DFT results

PET-MAD-S 1.6 (machine-learned potential) gives Ga$_6$InAs$_7$ [R3m] (-1.6% biaxial strain in the (0001) plane) a V/N of 23 Å³/atom. DFT (PBEsol) predicts that GaB$_5$P$_6$ [P3m1] has a V/N of 13 Å³/atom. PET-OMat-S (machine-learned potential) gives Co$_4$WHf$_5$ [P4/mmm] a V/N of 16 Å³/atom. MACE-MPA-0+D3(BJ) (machine-learned potential) predicts that Cu$_2$BiYTe$_4$ [P2/m] has a V/N of 27 Å³/atom. PET-MAD-S 1.6+D3(BJ) (machine-learned potential) gives SiCl2F3At [Cmce] (at 0.5 GPa) a V/N of 22 Å³/atom. DFT (PBEsol) predicts that IrSc$_3$O$_6$ [R$\bar{3}$] (-0.5% biaxial strain in the (0001) plane) has a V/N of 12 Å³/atom. MACE-MPA-0 (machine-learned potential) predicts that MnLi$_2$Cl$_4$ [I$\bar{4}$2m] has a V/N of 26 Å³/atom. DFT (r2SCAN) predicts that HgSiSe [P3m1] (at 1 GPa) has a V/N of 23 Å³/atom. MACE-MPA-0 (machine-learned potential) gives FeCo2Ni2 [R3m] a V/N of 11 Å³/atom. DFT (PBEsol) predicts that Sn$_3$Rh$_7$ [C2/m] (+1.5% uniaxial strain along [010]) has a V/N of 15 Å³/atom. SevenNet-l3i5 (machine-learned potential) predicts that Ag$_3$Au$_4$Pd [I4/mmm] (-1.2% biaxial strain in the (001) plane) has a V/N of 18 Å³/atom. DFT (r2SCAN) gives PbCs$_2$F$_2$Br$_4$ [C2/m] a V/N of 34 Å³/atom.